Compound, Symmetry, Case, Functional, Result
rhombohedral ThOsH6, R-3m, -, SevenNet-l3i5 (machine-learned potential), formation energy -0.35 eV/atom
orthorhombic PbCd3SeTe3, Pmm2, -, LDA, computed smallest direct gap 1.456 eV
NaCrTiS4, Cm, at 5 GPa, HSE06, largest spin moment on one atom 2.870 μB
tetragonal GaAlP2, P-4m2, uniaxial strain ε = +1.5% along [100], PBEsol, "energy relative to the unstrained cell 1.752 meV/atom; uniaxial stress, positive in tension 1.894 GPa"